harmonic transition-state theory on optB88-vdW//rev-vdW-DF2 gives the reaction Ru(EtCp)(dmpd)* → Ru(CH3C(CH2)CHC(CH2)CH2)(EtCp)* + H* on Ru(10-15) precovered with 5.9 CO per nm² (1.69 nm² cell, dmpd: 2,4-dimethylpentadienyl) (remark: the same calculation in rev-vdW-DF2 missed its lab check on clean surfaces' barriers; any barrier to entering the layer is left out; may be too fast, as any rise to the separated fragments isn't counted) a log₁₀ of the reaction probability per gas-surface collision at 300 °C, without blocking by the layer of 0.0.
harmonic transition-state theory on rev-vdW-DF2 gives the reaction NH3* → NH2* + H* on Ir(111) precovered with 1.9 CH2CHCH2 per nm² (1.03 nm² cell) (remark: this method missed its lab check on clean surfaces' barriers; any barrier to entering the layer is left out) a log₁₀ of the reaction probability per gas-surface collision at 300 °C, without blocking by the layer of -3.9.
harmonic transition-state theory on rev-vdW-DF2 predicts that surface Ni(CO)4 splitting into Ni(CO)3 and CO, all adsorbed, on Ni/Si-terminated NiSi(111) precovered with 2.6 N(CH3)2 per nm² (1.16 nm² cell) (remark: this method missed its lab check on clean surfaces' barriers; the layer rearranges into a higher form than its reference, and a lower one may exist; any barrier to entering the layer is left out; may be too fast, as any rise to the separated fragments isn't counted) has a log₁₀ of the reaction probability per gas-surface collision at 300 °C, without blocking by the layer of -5.9.
harmonic transition-state theory on r2SCAN+rVV10//rev-vdW-DF2 predicts that H2O* → OH* + H* on Mo(321) already carrying 9.0 × 10¹⁴ CO/cm² (1.11 nm² cell) (remark: the same calculation in rev-vdW-DF2 missed its lab check on clean surfaces' barriers; the layer has a lower arrangement that the search missed; the layer rearranges into a higher form than its reference, and a lower one may exist; the search may have missed a lower arrangement of the layer; any barrier to entering the layer is left out) has a log₁₀ of the reaction probability per gas-surface collision at 300 °C, without blocking by the layer of -1.4.
harmonic transition-state theory on r2SCAN+rVV10//rev-vdW-DF2 gives dissociation of adsorbed SiH4 into SiH3* and H* on Si-terminated NbSi2(10-12) bearing 7.8 CH3 per nm² (1.53 nm² cell) (remark: the same calculation in rev-vdW-DF2 missed its lab check on clean surfaces' barriers; the surface itself rearranges; the layer rearranges into a higher form than its reference, and a lower one may exist; may include a further rebuilding of the surface; any barrier to entering the layer is left out) a log₁₀ of the reaction probability per gas-surface collision at 300 °C, without blocking by the layer of -1.1.
harmonic transition-state theory on rev-vdW-DF2 predicts that RhCl(CO)2* → Rh(CO)2* + Cl* on Rh(211) already carrying 7.5 × 10¹⁴ CO/cm² (1.07 nm² cell) (remark: this method missed its lab check on clean surfaces' barriers; any barrier to entering the layer is left out; may be too fast, as any rise to the separated fragments isn't counted) has a log₁₀ of the reaction probability per gas-surface collision at 300 °C, without blocking by the layer of 0.0.
harmonic transition-state theory on RPBE//rev-vdW-DF2 gives the reaction Sc(acac)3* → Sc(CH3C(O)CHC(CH2)O)(acac)2* + H* on Al/Sc-terminated Al3Sc(111) precovered with 6.9 H per nm² (2.03 nm² cell, acac: acetylacetonate) (remark: the search may have missed a lower arrangement of the layer; any barrier to entering the layer is left out; may be too fast, as any rise to the separated fragments isn't counted) a log₁₀ of the reaction probability per gas-surface collision at 300 °C, without blocking by the layer of -35.9.
harmonic transition-state theory on optB88-vdW//rev-vdW-DF2 gives the surface reaction WO2Cl2* → WOCl2* + O* on silicon-terminated tetragonal WSi2(112) precovered with 4.0 N(CH3)2/nm² (1.24 nm² cell) (remark: the same calculation in rev-vdW-DF2 missed its lab check on clean surfaces' barriers; the surface itself rearranges; the layer rearranges into a higher form than its reference, and a lower one may exist; any barrier to entering the layer is left out; may be too fast, as any rise to the separated fragments isn't counted) a log₁₀ of the reaction probability per gas-surface collision at 300 °C, without blocking by the layer of -0.1.
harmonic transition-state theory on rev-vdW-DF2 gives the elementary step SiH3N(CH3)2* → N(CH3)2* + SiH3* over the Si termination of TaSi2(10-12) in the presence of preadsorbed iodine (6.5 atoms/nm²) (1.53 nm² cell) (remark: this method missed its lab check on clean surfaces' barriers; the surface itself rearranges; the layer rearranges into a higher form than its reference, and a lower one may exist; the search may have missed a lower arrangement of the layer; may be too fast, as any rise to the separated fragments isn't counted) a log₁₀ of the reaction probability per gas-surface collision at 300 °C, without blocking by the layer of -28.4.
harmonic transition-state theory on rev-vdW-DF2 predicts that the surface step SiH2Cl2* → SiH2Cl* + Cl* on the Ni termination of δ-Ni2Si(100) (cell axes b < a < c) covered beforehand with 5.7 CO per nm² (1.05 nm² cell) (remark: this method missed its lab check on clean surfaces' barriers; the barrier may be too high, as the path starts above the reactants' lowest state; the saddle has no imaginary mode on a rigid slab; the layer rearranges into a higher form than its reference, and a lower one may exist; the barrier may be too low, as DFT didn't follow the whole path) has a log₁₀ of the reaction probability per gas-surface collision at 300 °C, without blocking by the layer of -2.1.